Rb₃As₂ (C2/c), potassium atom occupying a rubidium lattice site (10-fold site), 1 in 18 by r2SCAN+SOC -> density of states within about 0.4 eV of the Fermi level 0.831 states/eV per atom
HfSnSe2Te2 (P-3m1), neutral Sn_Se, 24 atoms/cell by MS-B86bl -> density of states within about 0.4 eV of the Fermi level 0.309 states/eV per atom
TlIrCrO6 (P312) by r2SCAN-L (remark: doubtful) -> density of states within about 0.4 eV of the Fermi level 0.482 states/eV per atom, largest spin moment on one atom 1.913 μB
Sc3Pd2Cu (P-3m1), Hf substituting for Sc (next to 1 Cu and 7 Pd), 1 in 18 by r2SCAN meta-GGA -> density of states within about 0.4 eV of the Fermi level 0.676 states/eV per atom
Ba5Al6 (P-6m2), neutral Ba_i, 33 atoms/cell by DFT (PBEsol) -> density of states within about 0.4 eV of the Fermi level 0.628 states/eV per atom
Ag2Cu5Al5 (P3m1) by PBEsol+D3(BJ) -> density of states within about 0.4 eV of the Fermi level 0.307 states/eV per atom
Ca2PdZn7 (P-4m2) by HSE06 hybrid DFT (remark: doubtful) -> density of states within about 0.4 eV of the Fermi level 0.318 states/eV per atom
V6RhPd (Pm-3), neutral Va_Rh, 32 atoms/cell by r2SCAN meta-GGA -> density of states within about 0.4 eV of the Fermi level 1.132 states/eV per atom
FeCoSi (Pnma) by HISS -> density of states within about 0.4 eV of the Fermi level 0.227 states/eV per atom, spin polarisation near the Fermi level -9.83 %, largest spin moment on one atom 3.008 μB
YZr2Ga9 (P4/mmm), Ti_Zr, 1/4 substitution by HSE06 hybrid DFT -> density of states within about 0.4 eV of the Fermi level 0.338 states/eV per atom
W2NiB2 (Immm), C_B, 1/14 substitution by HSE06 hybrid DFT -> density of states within about 0.4 eV of the Fermi level 0.229 states/eV per atom
Ta2NiAl3 (R-3m), Cu substituting for Ni, 1 in 4 by HSE06 hybrid DFT -> density of states within about 0.4 eV of the Fermi level 0.340 states/eV per atom
orthorhombic YNiO3, Cr_Y, 1/8 substitution by DFT (PBEsol) -> density of states within about 0.4 eV of the Fermi level 0.341 states/eV per atom, spin polarisation near the Fermi level 4.68 %, net spin moment of the cell 9.188 μB, largest spin moment on one atom 2.232 μB
Ca2AgIn (Fm-3m), neutral In_Ag, 32 atoms/cell by HSE06 hybrid DFT -> density of states within about 0.4 eV of the Fermi level 0.486 states/eV per atom
Zr3Ir4 (R-3) by HSE06 hybrid DFT -> density of states within about 0.4 eV of the Fermi level 0.453 states/eV per atom
ordered SnS1.5Se0.25Te0.25 (P3m1) by HSE06+D3(BJ) -> density of states within about 0.4 eV of the Fermi level 0.116 states/eV per atom